{"compound": "Hf3B4", "space_group": "Immm", "method": "r²SCAN", "net spin moment [μB/atom]": 0.00}
{"compound": "CdC6O4N2H2", "space_group": "P21/c", "method": "r²SCAN+rVV10", "net spin moment [μB/atom]": 0.00}
{"compound": "NaInSn2", "space_group": "P212121", "method": "r²SCAN+rVV10", "net spin moment [μB/atom]": 0.00}
{"compound": "Mn2Sb3O6Cl", "space_group": "P2/c", "method": "r²SCAN+U+rVV10", "net spin moment [μB/atom]": 0.00}
{"compound": "CuHg2AlS4", "space_group": "I-42m", "method": "r²SCAN", "net spin moment [μB/atom]": 0.00}
{"compound": "Ge2As2Se5", "space_group": "P-3m1", "method": "vdW-DF-cx", "net spin moment [μB/atom]": 0.00}
{"compound": "Zr3Te2S4", "space_group": "P3m1", "method": "HSE06+D3", "net spin moment [μB/atom]": 0.00}
{"compound": "Ba6Bi13Se26", "space_group": "Pm", "method": "r²SCAN+rVV10", "net spin moment [μB/atom]": 0.00}
{"compound": "silver cyanate", "space_group": "P21/m", "method": "r²SCAN+rVV10", "net spin moment [μB/atom]": 0.00}
{"compound": "LiSr3Pd", "space_group": "Pnma", "method": "r²SCAN", "net spin moment [μB/atom]": 0.00}
{"compound": "In32RhS31", "space_group": "P1", "method": "r²SCAN", "remark": "the magnetic order is undecided", "net spin moment [μB/atom]": 0.02}
{"compound": "TiMo7(P2O7)8", "space_group": "P-1", "method": "r²SCAN+U", "net spin moment [μB/atom]": 0.17}